Simulation summary

Formula, Symmetry, System, Functional, Remark, Result, measured
ε-cobalt monosilicide, -, -, PBEsol, -, lattice parameter a 4.399 Å; crystal density 6.791 g cm⁻³; mean nearest-neighbour (NN) spacing 2.305 Å; minimum distance between any two atoms 2.305 Å, "a = 4.444 Å (B20), density 6.56 g/cm³ (300 K)"
chalcopyrite MgP2Sn, -, "(110) slab, 8.4 Å film", PBE, -, ionization potential 5.43 eV, -
Mg2PCl, P-6m2, -, LDA, doubtful: it includes the strain energy of another functional's geometry, formation energy -1.03 eV per atom, -
InGaO2, R3m, "sheet, 2 layers", HSE06@PBE, doubtful, ionization potential 6.41 eV, -